Simulation summary

| Crystal | Symmetry | System | Functional | Result |
|---|---|---|---|---|
| NbW₃ | No. 123 | - | DFT-PBEsol | electronic DOS in a window of about ±0.2 eV centered on the Fermi energy 0.378 states/eV per atom; Fermi-surface average of v_F 7.892 10⁵ m/s; Hill-averaged shear modulus G_H 129.3 GPa; Young's modulus (Voigt–Reuss–Hill average) 337.3 GPa; C11 453.2 GPa; C12 223.1 GPa |
| TaVCN | P3m1 | on the lattice of TaNbCN | WC | electronic DOS in a window of about ±0.2 eV centered on the Fermi energy 0.865 states/eV per atom; Fermi-surface average of v_F 2.389 10⁵ m/s; spin polarization near the Fermi level -1.73 %; largest on-site spin moment 0.662 Bohr magnetons |
| L12 InPt₃ | - | - | DFT-r2SCAN | electronic DOS in a window of about ±0.2 eV centered on the Fermi energy 0.712 states/eV per atom; Fermi-surface average of v_F 4.195 10⁵ m/s; Drude plasma energy ħω_p averaged over directions 5.011 eV; ρ_0λ averaged over transport directions 9.671 10⁻¹⁶ Ω m² |
| CuAuSn | No. 139 | - | DFT-PBE | electronic DOS in a window of about ±0.2 eV centered on the Fermi energy 0.319 states/eV per atom |
| CuAl2-type CuIn2 | I4/mcm | - | DFT-PBEsol | electronic DOS in a window of about ±0.2 eV centered on the Fermi energy 0.362 states/eV per atom; Drude plasma energy ħω_p averaged over directions 9.013 eV; intraband plasma energy for polarisation parallel to the basal plane 8.905 eV; c-axis Drude plasma frequency 9.226 eV; ρ_0λ averaged over transport directions 8.135 10⁻¹⁶ Ω m²; ab-plane ρ × λ 8.518 10⁻¹⁶ Ω m² |
| silver subfluoride (Ag2F) | P-3m1 | - | DFT-r2SCAN | electronic DOS in a window of about ±0.2 eV centered on the Fermi energy 0.112 states/eV per atom; Drude plasma energy ħω_p averaged over directions 4.773 eV; intraband plasma energy for polarisation parallel to the basal plane 5.620 eV; c-axis Drude plasma frequency 2.274 eV; ρ_0λ averaged over transport directions 23.55 10⁻¹⁶ Ω m²; ab-plane ρ × λ 17.02 10⁻¹⁶ Ω m² |
| RuO₂ (ruthenium oxide) | No. 136 | +2.25% uniaxial strain parallel to [110] | DFT (LDA) | electronic DOS in a window of about ±0.2 eV centered on the Fermi energy 0.622 states/eV per atom; E(ε) − E(0) 6.762 meV atom⁻¹; uniaxial stress (tension positive) 10.00 GPa |
| B1 lanthanum monoselenide | - | (001) biaxial strain, ε = +1% | DFT-PBE | electronic DOS in a window of about ±0.2 eV centered on the Fermi energy 0.629 states/eV per atom; Fermi-surface average of v_F 6.608 10⁵ m/s; E(ε) − E(0) 3.118 meV atom⁻¹; average of the two in-plane principal stresses (tension taken as positive) 1.724 GPa |
| Heusler ZrNi₂In | - | - | DFT-PBEsol | electronic DOS in a window of about ±0.2 eV centered on the Fermi energy 0.801 states/eV per atom; Fermi-surface average of v_F 3.372 10⁵ m/s; Hill-averaged shear modulus G_H 60.52 GPa; Young's modulus (Voigt–Reuss–Hill average) 160.9 GPa; C11 212.5 GPa; C12 129.0 GPa |
| TiTaAl₂ | No. 123 | - | DFT-PBE | electronic DOS in a window of about ±0.2 eV centered on the Fermi energy 0.688 states/eV per atom |
| TiWC | No. 160 | - | DFT-PBEsol | electronic DOS in a window of about ±0.2 eV centered on the Fermi energy 0.686 states/eV per atom; Fermi-surface average of v_F 2.689 10⁵ m/s |
| La3ScN | Pm-3m | - | DFT-r2SCAN | electronic DOS in a window of about ±0.2 eV centered on the Fermi energy 1.029 states/eV per atom |